Simulation summary

Q: What does DFT (LDA) give for CdSnF6 [Fm-3m] (on the lattice of CaSnF6)?
A: The theoretical E_g^dir is 3.520 eV.